Q: What does MACE-MPA-0 (machine-learned potential) give for GeSiO4 (P321)?
A: The V/N is 17.4 A^3/atom.

Task: estimate the r2SCAN meta-GGA result for ZnAl2GeO6 (P-6m2).
Answer: V/N 10.4 A^3/atom